Computed values

Q: What does HSE give for Na4ZnWN4 in I222?
A: The net magnetization is 0.00 μ_B/atom.